Calculated properties

With DFT (r2SCAN), we obtain for Ag3 Au3 Ca1 La2 (P-62m, no. 189) an E_form of -0.6 eV/atom.
With MS-B86bl, we obtain for Cu2 Mg1 Sc1 (P63/mmc, no. 194) (remark: doubtful: it includes the strain energy of another functional's geometry) an E_form of -0.2 eV/atom.
With DFT (r2SCAN), we obtain for Ge1 Si1 Ti1 (P2/c, no. 13) an E_form of -0.4 eV/atom.
With BEEF-vdW, we obtain for Ag1 Cu1 In2 S8 Sb2 (Imm2, no. 44) an E_form of -0.4 eV/atom.
Calculations on Al2 Bi2 Hf1 Pt4 Zr3 (C2, no. 5) with DFT-PBEsol yield an E_form of -0.9 eV/atom.
Calculations on Fe2 Ga3 In1 Se8 (C2, no. 5) with DFT-PBEsol yield an E_form of -0.4 eV/atom.
Calculations on Co1 Fe5 Pd4 (Pmmm, no. 47) with PET-OMat-S (machine-learned potential) yield an E_form of 0.0 eV/atom.
With DFT-PBEsol, we obtain for Ca1 Pt1 Sn1 (P-62m, no. 189) an E_form of -0.9 eV/atom.
With DFT (LDA), we obtain for Ba4 Ge3 Si5 (R3, no. 146) (remark: doubtful: it includes the strain energy of another functional's geometry) an E_form of -0.5 eV/atom.
Calculations on Mo1 Se4 V1 (Pm, no. 6) with DFT (LDA) (remark: doubtful: it includes the strain energy of another functional's geometry) yield an E_form of -0.7 eV/atom.
With PET-OMAD-S (machine-learned potential), we obtain for Na3GaH6 (Fm-3m) an E_form of -0.1 eV/atom.
Calculations on Ag2 In1 (Cmcm, no. 63) with DFT-PBEsol yield an E_form of -0.1 eV/atom.
Calculations on hexagonal Ti3Sn with DFT (r2SCAN) yield an E_form of -0.3 eV/atom.
Calculations on Au3 Ca4 Cd1 Zn8 (Cm, no. 8) with DFT-PBEsol yield an E_form of -0.4 eV/atom.
Calculations on La2Sc2Ge2N (I4/mmm) with N12 (remark: doubtful: it includes the strain energy of another functional's geometry) yield an E_form of -1.1 eV/atom.
With hybrid DFT (HSE06), we obtain for Al4 In1 Li1 S4 Se4 (P-42m, no. 111) an E_form of -1.1 eV/atom.
With MS1, we obtain for C4 Nb3 Sc1 Y1 (Cm, no. 8) (remark: doubtful: it includes the strain energy of another functional's geometry) an E_form of -0.6 eV/atom.
With MACE-MPA-0 (machine-learned potential), we obtain for In1 O3 Si1 (P-31m, no. 162) an E_form of -2.0 eV/atom.
With r2SCAN+D3(BJ), we obtain for β-Mn-type Mo3Al2C an E_form of -0.2 eV/atom.
Calculations on C8 Cr2 Mo4 Ti1 W1 (Fmm2, no. 42) with DFT-PBEsol yield an E_form of -0.1 eV/atom.
Calculations on Sr3V2O8 (R-3m) with DFT-PBEsol yield an E_form of -2.9 eV/atom.
Calculations on Ag2 Cs3 I1 (C2/c, no. 15) with hybrid DFT (HSE06) yield an E_form of -0.5 eV/atom.
With hybrid DFT (HSE06), we obtain for Ca3 In1 Ni8 (R3m, no. 160) (remark: doubtful: it includes the strain energy of another functional's geometry) an E_form of -0.1 eV/atom.
With hybrid DFT (HSE06), we obtain for Fe2 Ir1 (C2/m, no. 12) (remark: doubtful: it includes the strain energy of another functional's geometry) an E_form of -0.2 eV/atom.